Task: estimate the PBEsol result for a slab cut parallel to the (11-20) plane of ordered Ga$_{0.5}$Al$_{0.5}$N (roughly 8 Å in thickness, outermost Ga sites occupied by B).
Answer: ionization potential 5.4 eV

Q: What does PBEsol give for the (100) facet of MgSiO$_3$ [No. 12] (15.5 Å thin film)?
A: The ionization potential is 6.5 eV.

Task: estimate the PBE result for a slab cut parallel to the (101) plane of BaZn$_2$As$_2$ (film thickness ~8 Å, plane indexed on the ordered lattice).
Answer: ionization potential 4.4 eV

Task: estimate the PBE result for the (100) facet of Ruddlesden–Popper Cs$_2$CdCl$_4$ [No. 139] (8.1 Å thin film).
Answer: ionization potential 5.8 eV